Computed values

[rev-vdW-DF2] Cu2ClI (Amm2): volume = 20.6 Å³ per atom
[GGA-PBE] Ti2CrN3 (P-3m1), +4.5% uniaxial strain along [0001]: net moment = 0.39 μB per atom
[DFT-LDA] InS, atomically thin sheet: mean electron mass = 0.23 electron masses
[MACE-MPA-0 (machine-learned potential)] BaPbSn2O6 (P4/mmm): lowest optical phonon at the zone centre (negative if imaginary) = -95.11 cm⁻¹